Simulation summary

## amorphous In-Zn oxide (In:Zn = 2:1), O atom (bonded to 2 In and 2 Zn at 1.93 to 2.19 Å), defect-free, quenched sample 5
DFT (r2SCAN) results
remark: such values missed their lab check; a learned potential made the glass
quadrupole coupling C_Q of ¹⁷O: -1.84 MHz
field-gradient asymmetry η: 0.56

## CoAl [Pm-3m], fully relaxed (112)[-1-11] shear deformation
DFT (r2SCAN) results
strain energy (at 1.4% shear strain): 0.8 meV/atom
strain energy (at 3.5% shear strain): 4.9 meV/atom
strain energy (at 7% shear strain): 18.1 meV/atom
strain energy (at 10.5% shear strain): 37.8 meV/atom
strain energy (at 14% shear strain): 62.6 meV/atom
strain energy (at 17.5% shear strain): 91.2 meV/atom

## O-site Cl dopant in low-density a-InGaZnO4 (5.24 g/cc), charge +1, as a chloride ion, with Cl bonded to Ga at 2.21 Å, Ga at 2.42 Å
DFT (r2SCAN) results
remark: a learned potential made the glass; a lower form exists
highest harmonic wavenumber of the defect's atoms, with the host held: 318 cm-1
Bader charge of that Cl: -0.61 e

## gas-phase dissociation RhCp(vtms) → Rh(vtms) + Cp, vtms: vinyltrimethylsilane
PBE0-D3(BJ)//ωB97X-D3(BJ) results
remark: not checked against measurements
bond dissociation energy at 0 K: 3.50 eV